First-principles data

r²SCAN+rVV10 with HSE06 band edges predicts that a Cd-for-Mg substitution (Cd_{Mg}) in tetragonal ordered Mg0.5Zn0.5Se (P-4m2, #115) (an ordered alloy, in the growth that favours it most, with chemical potentials relative to the elements of 0 eV for Cd and -1.49 eV for Mg) (remark: the defect may not keep this charge in a larger cell; not checked against measurements) has a ΔEf(q = +1) with the Fermi energy at the VBM of 0.26 eV.
r²SCAN with HSE06 band edges predicts that a C-for-Al substitution (C_{Al}) in monoclinic Al7BN8 (Cm, #8) (an ordered alloy, on the 4b site with 4 N neighbours at a mean 1.90 Å, in the growth that favours it most, with chemical potentials relative to the elements of 0 eV for C and -2.23 eV for Al) (remark: the host itself is unstable; the chemical potentials are unsure; not checked against measurements) has a ΔEf(q = 0) with the Fermi energy at the VBM of 4.89 eV and a ΔEf(q = -2) with the Fermi energy at the VBM of 12.75 eV.
HSE06 gives an Ag-for-Ta substitution (Ag_{Ta}) in ferroelectric lithium metatantalate (with the pure elements as reservoirs) (remark: a hybrid suits this metal reservoir poorly; not checked against measurements) a ΔEf(q = -2) with the Fermi energy at the VBM of 18.07 eV, a ΔEf(q = -3) with the Fermi energy at the VBM of 20.58 eV and a ΔEf(q = -4) with the Fermi energy at the VBM of 23.85 eV.
HSE06 predicts that As at an interstitial site (As_{i}) in cubic ordered Mg0.75Cd0.25Te (P-43m, #215) (an ordered alloy, with the pure elements as reservoirs) (remark: a lower state may be missing; the guest may have taken a host atom's site; not checked against measurements) has a ΔEf(q = +3) with the Fermi energy at the VBM of 0.35 eV.
r²SCAN with HSE06 band edges gives an Au-for-Ga substitution (Au_{Ga}) in 3C-gallium monophosphide (in the growth that favours it most, with chemical potentials relative to the elements of 0 eV for Au and -0.74 eV for Ga) (remark: the defect may not keep this charge in a larger cell; not checked against measurements) a ΔEf(q = +2) with the Fermi energy at the VBM of 2.18 eV.
r²SCAN with HSE06 band edges predicts that a Li-for-Hf substitution (Li_{Hf}) in ordered Hf0.5Zr0.5O2 (P21, #4) (an ordered alloy, in the growth that favours it most, with chemical potentials relative to the elements of -2.77 eV for Li and -9.21 eV for Hf) (remark: not checked against measurements) has a ΔEf(q = +1) with the Fermi energy at the VBM of 3.71 eV, a ΔEf(q = 0) with the Fermi energy at the VBM of 4.58 eV, a ΔEf(q = -1) with the Fermi energy at the VBM of 5.65 eV, a ΔEf(q = -2) with the Fermi energy at the VBM of 7.47 eV, a ΔEf(q = -3) with the Fermi energy at the VBM of 8.85 eV and a formation energy with the Fermi level at midgap of 0.29 eV.
r²SCAN with HSE06 band edges predicts that a Cr-for-Al substitution (Cr_{Al}) in cubic ordered In0.25Al0.75As (P-43m, #215) (an ordered alloy, in the growth that favours it most, with chemical potentials relative to the elements of -0.02 eV for Cr and -0.48 eV for Al) (remark: the defect may not keep this charge in a larger cell; not checked against measurements) has a ΔEf(q = +2) with the Fermi energy at the VBM of 1.59 eV.
r²SCAN+rVV10 with HSE06 band edges predicts that a Pb-for-Al substitution (Pb_{Al}) in cubic ordered In0.75Al0.25As (P-43m, #215) (an ordered alloy, in the growth that favours it most, with chemical potentials relative to the elements of -0.17 eV for Pb and -1.22 eV for Al) (remark: not checked against measurements) has a ΔEf(q = +1) with the Fermi energy at the VBM of -0.06 eV, a ΔEf(q = -1) with the Fermi energy at the VBM of 2.41 eV and a formation energy with the Fermi level at midgap of 0.46 eV.
r²SCAN+rVV10 with HSE06 band edges predicts that Br on S's site in Ge4Se3S (P-1) (an ordered alloy, in the growth that favours it most, with chemical potentials relative to the elements of -1.08 eV for Br and -0.6 eV for S) (remark: not checked against measurements) has a ΔEf(q = +1) with the Fermi energy at the VBM of 0.29 eV and a formation energy with the Fermi level at midgap of 1.02 eV.
r²SCAN with HSE06 band edges gives an Ir-for-Ti substitution (Ir_{Ti}) in tetragonal perovskite lead(II) titanate (in the growth that favours it most, with chemical potentials relative to the elements of 0 eV for Ir and -7.22 eV for Ti) (remark: a lower state may be missing; not checked against measurements) a ΔEf(q = -2) with the Fermi energy at the VBM of 5.85 eV and a ΔEf(q = -3) with the Fermi energy at the VBM of 8.54 eV.
r²SCAN with HSE06 band edges predicts that a Rh-for-Al substitution (Rh_{Al}) in YAG (yttrium aluminium garnet) (Ia-3d, #230) (on the 16a site with 6 O neighbours at a mean 1.92 Å, in the growth that favours it most, with chemical potentials relative to the elements of -0.43 eV for Rh and -6.49 eV for Al) (remark: a lower state may be missing; the defect may not keep this charge in a larger cell; an unsure finite-size correction; not checked against measurements) has a ΔEf(q = +4) with the Fermi energy at the VBM of -2.35 eV.
r²SCAN with HSE06 band edges gives a Pb-for-Si substitution (Pb_{Si}) in hafnon (hafnium(IV) silicate) (in the growth that favours it most, with chemical potentials relative to the elements of -1.45 eV for Pb and -7.1 eV for Si) (remark: not converged with the cell's size; an unsure finite-size correction; not checked against measurements) a ΔEf(q = +4) with the Fermi energy at the VBM of 1.90 eV and a ΔEf(q = +3) with the Fermi energy at the VBM of 1.69 eV.
r²SCAN with HSE06 band edges gives interstitial Co in cubic Y2O3 (Ia-3) (in the growth that favours it most, with chemical potentials relative to the elements of 0 eV for Co) (remark: a lower state may be missing; an unsure finite-size correction; not checked against measurements) a ΔEf(q = +4) with the Fermi energy at the VBM of -4.63 eV and a ΔEf(q = +3) with the Fermi energy at the VBM of -4.32 eV.
r²SCAN+rVV10 with HSE06 band edges + a hydrogenic model with r²SCAN's band mass predicts that a S-for-Sb substitution (S_{Sb}) in tetragonal ordered AlSb0.5As0.5 (P-4m2, #115) (an ordered alloy, in the growth that favours it most, with chemical potentials relative to the elements of -2.1 eV for S and -0.48 eV for Sb) (remark: not checked against measurements) has a ΔEf(q = 0) with the Fermi energy at the VBM of 1.06 eV.
r²SCAN with HSE06 band edges gives an Ir-for-Zn substitution (Ir_{Zn}) in zinc-blende ZnSe (F-43m, #216) (in the growth that favours it most, with chemical potentials relative to the elements of 0 eV for Ir and -1.08 eV for Zn) (remark: the defect may not keep this charge in a larger cell; an unsure finite-size correction; not checked against measurements) a ΔEf(q = +3) with the Fermi energy at the VBM of 1.64 eV.
r²SCAN with HSE06 band edges predicts that a Mn-for-Al substitution (Mn_{Al}) in monoclinic ordered Sc0.125Al0.875N (Cm, #8) (an ordered alloy, on the 2a site with 4 N neighbours at a mean 1.91 Å, in the growth that favours it most, with chemical potentials relative to the elements of -0.43 eV for Mn and -2.23 eV for Al) (remark: the host itself is unstable; the chemical potentials are unsure; not checked against measurements) has a ΔEf(q = +2) with the Fermi energy at the VBM of -1.92 eV, a ΔEf(q = +1) with the Fermi energy at the VBM of -0.73 eV, a ΔEf(q = 0) with the Fermi energy at the VBM of 1.21 eV, a ΔEf(q = -1) with the Fermi energy at the VBM of 3.71 eV, a ΔEf(q = -2) with the Fermi energy at the VBM of 9.28 eV and a formation energy with the Fermi level at midgap of 1.03 eV.
r²SCAN+rVV10 with HSE06 band edges predicts that interstitial Ar in ZnTe (F-43m) (in the growth that favours it most, with chemical potentials relative to the elements of 0 eV for Ar) (remark: a lower state may be missing; not checked against measurements) has a ΔEf(q = 0) with the Fermi energy at the VBM of 2.83 eV and a formation energy with the Fermi level at midgap of 2.83 eV.
r²SCAN with HSE06 band edges gives a Re-for-Si substitution (Re_{Si}) in orthorhombic Si2CN4 (silicon carbodiimide nitride) (Aea2, #41) (with chemical potentials relative to the elements of -0.14 eV for Re and -2.98 eV for Si) (remark: the host itself is unstable; the chemical potentials are unsure; an unsure finite-size correction; not checked against measurements) a ΔEf(q = +3) with the Fermi energy at the VBM of -0.08 eV, a ΔEf(q = -3) with the Fermi energy at the VBM of 15.99 eV and a ΔEf(q = -4) with the Fermi energy at the VBM of 22.30 eV.
r²SCAN with HSE06 band edges gives W on Al's site in GaAl3P4 (P-43m) (an ordered alloy, in the growth that favours it most, with chemical potentials relative to the elements of -0.43 eV for W and -1.08 eV for Al) (remark: the defect may not keep this charge in a larger cell; not checked against measurements) a ΔEf(q = +3) with the Fermi energy at the VBM of 1.72 eV.
r²SCAN with HSE06 band edges predicts that a Ca-for-Al substitution (Ca_{Al}) in rhombohedral lanthanum aluminium oxide (R-3c, #167) (in the growth that favours it most, with chemical potentials relative to the elements of -5.31 eV for Ca and -7.22 eV for Al) (remark: not checked against measurements) has a ΔEf(q = +1) with the Fermi energy at the VBM of 4.42 eV, a ΔEf(q = -1) with the Fermi energy at the VBM of 4.58 eV and a formation energy with the Fermi level at midgap of 1.93 eV.
r²SCAN+rVV10 with HSE06 band edges gives a Co-for-Sb substitution (Co_{Sb}) in α-diantimony tritelluride (in the growth that favours it most, with chemical potentials relative to the elements of -0.37 eV for Co and -0.14 eV for Sb) (remark: an unsure finite-size correction; not checked against measurements) a ΔEf(q = -1) with the Fermi energy at the VBM of 1.02 eV, a ΔEf(q = -2) with the Fermi energy at the VBM of 1.19 eV and a formation energy with the Fermi level at midgap of 0.76 eV.
r²SCAN with HSE06 band edges predicts that a Cl-for-Sb substitution (Cl_{Sb}) in cubic ordered AlSb0.125As0.875 (F-43m, #216) (an ordered alloy, in the growth that favours it most, with chemical potentials relative to the elements of -2.37 eV for Cl and -0.54 eV for Sb) (remark: not checked against measurements) has a ΔEf(q = +2) with the Fermi energy at the VBM of -0.02 eV, a ΔEf(q = +1) with the Fermi energy at the VBM of 1.23 eV, a ΔEf(q = 0) with the Fermi energy at the VBM of 2.65 eV and a formation energy with the Fermi level at midgap of 1.63 eV.
r²SCAN with HSE06 band edges predicts that an Ag-for-Y substitution (Ag_{Y}) in rhombohedral yttrium oxide fluoride (in the growth that favours it most, with chemical potentials relative to the elements of 0 eV for Ag and -8.27 eV for Y) (remark: a lower state may be missing; an unsure finite-size correction; not checked against measurements) has a ΔEf(q = -4) with the Fermi energy at the VBM of 20.45 eV.
r²SCAN with HSE06 band edges + a hydrogenic model with r²SCAN's band mass gives a Mg-for-Ga substitution (Mg_{Ga}) in cubic ordered Ga0.75Al0.25P (P-43m, #215) (an ordered alloy, in the growth that favours it most, with chemical potentials relative to the elements of -1.25 eV for Mg and -0.86 eV for Ga) (remark: not checked against measurements) a ΔEf(q = 0) with the Fermi energy at the VBM of 1.58 eV.